According to HSE06, InAl₂Cu₃Ag₆ (C2/m, no. 12) (remark: doubtful: it includes the strain energy of another functional's geometry) has a ΔE_mix vs. P4/mmm Ag₂CuAl and P4/mmm Ag₂CuIn of 7.371 meV/atom.